DFT results

Ca2Hf3O8 (C2/m) | DFT-HSE06 | calculated direct band gap 5.96 eV
In3GaO6 (R-3) | DD-r2SCANH with spin-orbit coupling | calculated E_gap 4.0 eV
CuZn2AlSe4 (I-42m) | DD-RSH-CAM with spin-orbit coupling | calculated smallest vertical gap relative to the band gap Eg, both from DD-RSH-CAM 0.00 eV
RuZn (P4/nmm) | DFT-r2SCAN | B0 178 GPa
LaGaTe2 (P21/m) | DFT-HSE06 | calculated direct band gap 1.60 eV
TlICl4 (Fddd) | DFT-r2SCAN | G-modulus 5 GPa | modulus of elasticity in tension 14 GPa
Hg2In2Te (R-3m) | r2SCAN+rVV10 | B0 36 GPa
TaNb2Au (P42/mmc) | r2SCAN, for the best-conducting or the mean polarisation (remark: above a zero of ε1 at 5.31 eV that is too damped to count) | energy of the first plasmon for the polarisation of highest conductivity or averaged over polarisations 17.33 eV